Calculated properties

Q: What does r2SCAN+rVV10 give for SiMgOxNy glass (Si:Mg = 87:13, O:N = 57:43) (remark: a learned potential made the glass; this method failed its lab check; its conductivities tend to be low)?
A: The κAF at 600 K is 1.39 W/m-K.